Simulation summary

Within DFT (LDA), scheelite-type thorium germanate is found to have a calculated E_g of 4.01 eV.
ferroelectric lithium tantalate (space group R3c) (+1.2% equibiaxial strain in (0001)) was studied in SevenNet-l3i5+D3(BJ) (machine-learned potential) (remark: without LO-TO splitting), where its highest-frequency Γ mode without LO–TO splitting equals 902 cm⁻¹.
Ba2ZrTiO6 (space group P4mm) (+2% (001) biaxial strain, out-of-plane dimension fixed) was studied in PBE0, where its calculated E_g (direct) equals 4.525 eV.
Within DFT-PBE, ScFe5 (space group P6/mmm) (6 GPa) is found to have a unit-cell parameter a of 4.759 Å, a c-axis lattice parameter of 3.909 Å, a density of 7.022 g cm⁻³, a mean nearest-neighbor separation of 2.444 Å, a d_min(Fe–first shell) of 2.379 Å and a largest Fe–ligand distance in the first coordination shell of 2.389 Å.